Calculations on interstitial H near the interface of SiO2 on Si(001) (model 2) (0.1 Å into the Si from interface 1, bonded to 2 Si at charge +1, bonded to 1 Si at charge -1) with DFT-r2SCAN (remark: one site in one model; includes a wider rearrangement of the stack; its rebonding leaves an atom further out short of a bond; its depth differs with its charge; the same calculation in HSE06 missed its lab check) yield an E(+1/-1) − EV, with EV of Si of 0.52 eV. With r2SCAN+rVV10, we obtain for the reaction B-O + H2S → B-SH + H-O of one molecule with one B-O bond in BPSG with an atomic ratio B:P:Si = 3:2:14 (modeled as Si28B6P4O75) (single representative site, bond length 1.36 Å, bond angle 137° at the leaving O, nearest neighbors 3 O for the attacked B and 1 B and 1 Si for the leaving O) (remark: the glass is a bond-switching model; the attacked bond doesn't fully break) a calculated Eg (Γ point, TS) of 5.03 eV and a calculated cell bandgap at the Γ point after the reaction of 4.49 eV.